Simulation summary

the gas-phase dissociative ionization e⁻ + GaBr3(OMe2) → GaBr2(OMe2)⁺ + Br + 2 e⁻ was studied in PBE0-D3(BJ)//ωB97X-D3(BJ) (remark: not checked against measurements), where its thermochemical onset at 0 K equals 10.22 eV.